Calculated properties

When Co1 Ga5 Zr3 (P-62m) is calculated with DFT-r2SCAN, the electrons per atom (filled shells, Ga 4p) is 2.3 and the band centre from the Fermi level (filled shells, Ga 4p) is -3.72 eV.
When Am1 K4 P2 S8 (Ibam) is calculated with r2SCAN+rVV10, the sizes of spin moments (with spin-orbit coupling, Am) is 6.35 μB.
When Ga1 Mg2 O6 Sb1 (R3) is calculated with DFT-r2SCAN, the gap slope with pressure is 49.7 meV/GPa, the calculated gap slope with log volume is -9.14 eV, the calculated least direct gap slope with log volume is -9.20 eV and the hydrostatic bulk modulus is 184 GPa.
We ran DFT-r2SCAN on TiVMnN (I4mm) and found that its electrons per atom (filled shells, N 2p) is 4.2 and its band centre from the Fermi level (filled shells, N 2p) is -5.70 eV.
When Sr3In2Sn4 (C2/m) is calculated with DFT-r2SCAN, the nearest neighbours (In–Sn) is 2.89 Å, the nearest neighbours (Sn–Sn) is 2.95 Å and the nearest neighbours (Sr–Sn) is 3.31 Å.
We ran DFT-HSE06 on Mo3 S6 Se2 W1 (P-6m2) and found that its calculated least direct gap is 1.26 eV, its calculated band gap with spin-orbit coupling is 1.12 eV and its calculated least direct gap with spin-orbit coupling is 1.12 eV.
We ran DFT-r2SCAN on Tb5Ni2In4 (Pbam) and found that its states at the Fermi level per eV per atom of its element (Tb 5d) is 0.84, its states at the Fermi level per eV per atom of its element (Ni 3d) is 0.29, its states at the Fermi level per eV per atom of its element (In 5s) is 0.030 and its states at the Fermi level per eV per atom of its element (In 5p) is 0.39.
We ran DFT-r2SCAN on Co1 Sn2 (C2/m) and found that its elastic constant (C44) is 38.3 GPa, its elastic constant (C55) is 36.1 GPa, its elastic constant (C66) is 12.4 GPa, its elastic constant (C15) is -15.1 GPa, its elastic constant (C25) is -0.2 GPa and its elastic constant (C35) is -22.6 GPa.
When Cl6 Pb1 V2 (P-31m) is calculated with r2SCAN+U+rVV10, the electrons per atom (filled shells, Pb 6s) is 2.0, the band centre from the valence band top (filled shells, Pb 6s) is -7.52 eV, the electrons per atom (filled shells, Pb 6p) is 1.2, the electrons per atom (filled shells, V 3d) is 3.6, the band centre from the valence band top (filled shells, V 3d) is -0.97 eV and the electrons per atom (filled shells, Cl 3p) is 5.5.
We ran DFT-r2SCAN on Zr6Zn23As (Fm-3m) and found that its states at the Fermi level is 0.40 per eV per atom.
We ran r2SCAN+U on cubic SrNiO3 and found that its magnetic moment is 0.00 μB/atom.
We ran r2SCAN+U on Ca1 Co3 O14 P4 (P2_1/c) and found that its shear modulus is 51.5 GPa, its Young's modulus is 132 GPa, its Poisson ratio is 0.28, its density is 3.78 g/cm³, its hydrostatic bulk modulus is 100 GPa and its universal anisotropy index is 0.21.